Simulation summary

| Formula | Space group | Theory | Calculated E_g^SOC [eV] |
|---|---|---|---|
| TiNi2Au | Pmmn | r2SCAN meta-GGA | 0.00 |